Calculated properties

crystal; symmetry; system; theory; volume [Å³ per atom]
TiHf2C3; I4/mmm, No. 139; -; DFT-PBEsol; 12
AlYIn2N4; Pm, No. 6; -; DFT (r2SCAN); 15
Nb2NiPb2O8; P21/m, No. 11; -; PBE+U; 17
Ti2Hf2C3N; R-3m, No. 166; +1.5% uniaxial strain parallel to [0001]; PET-OMAD-S (machine-learned potential); 11